| Compound | Space group | System | Theory | Ionization potential [eV] |
|---|---|---|---|---|
| SrYCuSe3 | P21/m | (001) surface, 8.7 Å film | mTASK | 4.25 |
| orthorhombic KLiCu2Br4 (001) surface | I222, orthorhombic | slab thickness = 8.3 Å | r²SCAN | 5.49 |